DFT results

| Formula | Space group | System | Theory | Remark | Result |
|---|---|---|---|---|---|
| amorphous 5:1:6 indium-gallium-zinc oxide | - | O atom (bonded to 2 In, 1 Ga and 1 Zn; 3.04 Å from the defect) at interstitial H (charge -1; as a hydroxyl; nearest metals Zn at 2.5 Å, Zn at 2.6 Å, Ga at 2.6 Å, Zn at 2.7 Å and Zn at 3.0 Å) | HSE06 on r2SCAN geometries | such values missed their lab check; a learned potential made the glass; it may ionize in a larger cell; metals trap two of the electrons, and in HSE06 such forms are almost never as stable as charge +1; includes a lasting rearrangement of the glass | C_Q(¹⁷O) 2.77 MHz |
| layer of (100)-oriented o-Hf$_{0.5}$Zr$_{0.5}$O$_2$ with an amorphous SiO$_2$ underlayer | - | O atom (bonded to 1 Si at 1.60 Å and 1 Hf at 2.03 Å with an angle of 100°; 4.4 Å from the defect's centre; 0.7 Å into the amorphous SiO2 from the interface) at an O vacancy (charge 0; 0.6 Å into the amorphous SiO2 from the interface) in a stack | HSE06 ΔSCF | atoms' shifts narrowly missed their lab check; one small model of the interface; the alloy is an ordered stand-in; includes a wider rearrangement of the stack; includes this model's interface dipole | O 1s core-level shift from the average line within undefected orthorhombic-phase Hf$_{0.5}$Zr$_{0.5}$O$_2$ -0.31 eV |
| W | Pm-3n | Ge on W's site, the lowest of the inequivalent sites | r2SCAN | - | q$_{Bader}$(Ge) -0.64 e; magnetic moment on the Ge atom 0 μB; defect relaxation volume -2.8 Å3; shortest Ge-W interatomic distance 2.81 Å |
| RhCl2 adsorbed on Al/Rh-terminated RhAl(110) precovered with 5.9 AlCl per nm² | - | 1.01 nm² cell | r2SCAN+rVV10//rev-vdW-DF2 | the same calculation in rev-vdW-DF2 missed its lab check on clean surfaces; the layer rearranges into a higher form than its reference, and a lower one may exist; an adsorbed state may be short-lived | formation energy E$_f$ with respect to solid rhodium and gaseous HCl and H$_2$ 0.00 eV; change in adsorption energy relative to the clean surface (positive = weaker binding) 1.85 eV |
| monoclinic zirconium(IV) oxide | P2$_1$/c, #14 | $\mathrm{Vac_{O}}$-$\mathrm{La_{Zr}}$, charge +2, spin 1/2, on the O site with 3 Zr at a mean 2.09 Å, about C1 symmetry, nucleus: Zr with 7 O at 2.07 to 2.22 Å, 4.37 Å from the atom with the most spin | PBEsol on HSE06 geometries | the isotropic part is numerically unsure by about 3 MHz; the isotropic part lacks core polarization | isotropic ⁹¹Zr HFCC -3.70 MHz |
| HfO$_2$ (polar orthorhombic, Pca2_1) co-doped with La on 3.12% and Y on 3.12% of cation sites, with charge-compensating vacancies on 1.56% of the O sublattice | - | all stresses relaxed to zero, one SQS model Hf$_{30}$LaYO$_{63}$, homogeneous (not domain-wall) switching with polar and spacer layers swapped | r2SCAN | not checked against measurements; another path to the same state is lower | ΔE$_{sw}$ (switching barrier) 66.1 meV per formula unit |
| a-In-Ga-O (cation ratio In:Ga = 1:2) | - | In atom (bonded to 5 O at 2.07 to 2.40 Å), defect-free quenched configuration #7 | r2SCAN | such values missed their lab check, which had only other elements; a learned potential made the glass | ¹¹⁵In quadrupolar coupling constant C_Q -318 MHz; electric-field-gradient (EFG) asymmetry η 0.47 |
| a single Au adatom on monolayer WS2 | - | - | PBEsol | the same calculation in r2SCAN+rVV10 missed its lab check on barriers | minimum activation energy for surface diffusion by hopping 0.008 eV |